DFT results

At the r²SCAN level, the Ti4ZrN (001) surface (C2/c) shows a WF of 3.14 eV.
At the r²SCAN level, ZrTiW4 (F-43m) shows a magnetic moment per atom of 0.00 μ_B/atom.
At the r²SCAN0 level, AgCa8Sr23O32 (P4/mmm) shows a computed energy band gap of 1.84 eV.
According to r²SCAN+rVV10, Ga2Mg2Te2S3 (P-3m1) has a cell volume per atom of 23.9 Å^3/atom.
According to the study of a defect (r²SCAN+rVV10, against HSE06's band edges), nitrogen in an interstitial position (N_i) in 3R-MoSe2 (R3m) has a defect formation energy at mid-gap under the most favorable growth conditions of 3.33 eV and an energy to form the interstitial from its elemental reservoir at a mid-gap Fermi level of 2.30 eV.
According to r²SCAN, the (211) surface of TaNb6Sb (Pm-3) has a WF of 3.84 eV.
According to r²SCAN, Hf3Al2 (P4/mbm) has a degree of elongation of the equilibrium particle shape of 1, an equilibrium crystal shape (ECS) flatness of 1.03, a percentage of total facet area from the dominant form in the equilibrium morphology of 29 %, an area-weighted mean surface energy from the Wulff construction of 2.00 J/m^2, a formation energy ΔE_f for a 5 nm crystallite of -0.064 eV per atom and an equilibrium morphology sphericity of 0.96.
At the r²SCAN level, the BaGe4O9 (10-10) surface (P321) shows a γ_surf of 1.22 J/m^2.
According to r²SCAN, the (010) surface of CeIrZn2 (Cmcm) (remark: on (010), with the saddle 0.35 eV below the gas) has a r2SCAN activation energy for N2 dissociation from the gas phase of 0.00 eV.
According to r²SCAN, the Cu5Ba2Si4 (001) surface (C2/m) has a r2SCAN-calculated adsorption energy E_ads for H2O of -0.74 eV, a r2SCAN-calculated adsorption energy E_ads for NH3 of -0.75 eV and a r²SCAN relative adsorption energy ΔΔE_ads(H2O − NH3) of 0.006 eV.
At the r²SCAN level, Ni3Sn2Sb (Cmcm) shows a cell volume per atom of 17.0 Å^3/atom.
At the r²SCAN+rVV10 level, Ba3SiS5 (Pnma) shows a magnetic moment per atom of 0.00 μ_B/atom.
At the r²SCAN level, a neutral tin vacancy defect (v_Sn) in SnPdCa (Pnma) (tin-rich environment) shows a defect formation energy of 2.17 eV.
According to RPBE, the Y5Ge3 (0001) surface (P63/mcm) (remark: on (0001), with the saddle 2.17 eV below the gas) has a dissociative adsorption barrier of gas-phase N2 (RPBE) of 0.00 eV.
At the r²SCAN level, LaCuAl3 (I4mm) shows a current spin polarisation (positive for majority spin) of 0.00 %, a minimum plasma energy ħω_p over all directions of 3.77 eV, a plasma frequency maximized over polarization directions of 4.56 eV, a ρ_0λ of 20.3 10⁻¹⁶ Ω m², a best-axis ρλ product of 19.0 10⁻¹⁶ Ω m² and a ρ_0λ along the worst transport axis of 23.4 10⁻¹⁶ Ω m².
At the the study of adsorption in BEEF-vdW (on RPBE's structures) level, the Pd5Li2Si (201) surface (Pbam) shows a BEEF-vdW ensemble spread of the H* binding energy of 0.11 eV, a BEEF-vdW ensemble spread of the S* binding energy of 0.20 eV and a BEEF-vdW ensemble standard deviation of E_ads(H) − E_ads(S) of 0.14 eV.
At the band alignment (HSE06, as a correction to r²SCAN+rVV10) level, the (312) surface of CdBe4Te5 (I-4) (against: water) shows a height of the HSE06 conduction band edge above the water reduction level at pH 7 of 1.14 eV, an OER driving force of photogenerated holes at pH 7 from HSE06 of 0.37 eV and a HSE06 limiting driving force for water splitting at pH 7 on the most stable surface of 0.37 eV.
At the r²SCAN level, Al2CoMn (P4/mmm) shows an E_form of -0.41 eV per atom.
According to r²SCAN+rVV10, the 1T-NbTe2 (0001) surface has a γ_surf of 0.20 J/m^2.
At the the study of a defect (r²SCAN, against HSE06's band edges) level, copper substituting for lead (Cu_Pb) in Ti2Zr3Pb5O15 (Cm) shows a defect formation energy at mid-gap under the most favorable growth conditions of 0.98 eV.
According to r²SCANh, TbPdAs (Pnma) (remark: 4f moments left out) has a magnetic moment per atom of 0.00 μ_B/atom.
At the r²SCAN level, C15 ScAl2 (Fd-3m) shows a G of 80 GPa and a Young's modulus E of 187 GPa.
According to r²SCAN, the (310) surface of Sr6Al7O16 (I-43d) has a γ_surf of 1.14 J/m^2.
According to r²SCAN, Ca2NBr (R-3m) has a bulk modulus of 61 GPa.